With r²SCAN with HSE06's shift, we obtain for a-Ga0.45In0.45Zn0.1O1.45 (remark: a learned potential made the glass) a refractive index at 633 nm of 2.033.